DD-PBE0 on HSE06 geometries predicts that N on O's site next to a vacancy of Al in θ-Al2O3 (C2/m) (charge -2, spin 1, on the Al site with 4 O at a mean 1.77 Å and the O site with 3 Al at a mean 1.83 Å, about Cs symmetry, nucleus: O with 4 Al at 1.81 to 2.09 Å, 2.44 Å from the atom with the most spin) has an isotropic ¹⁷O hyperfine coupling a of -23.9 MHz, an axial ¹⁷O hyperfine coupling b (A∥ = a + 2b) of -5.91 MHz, a quadrupole coupling eQVzz/h of ¹⁷O of -1.35 MHz and a net spin on the atom (in its Voronoi cell) of 0.068 electrons.